Task: estimate the HSE06 at r2SCAN's lattice result for a defect pair of the C self-interstitial and interstitial O in 4H-SiC (4H host, defect with charge +2 and Cs point-group symmetry) (remark: further local modes may be missing).
Answer: average C–C bond length over 2 bonds to the defect C 1.406 Å and O-C bond distance at the defect site 1.444 Å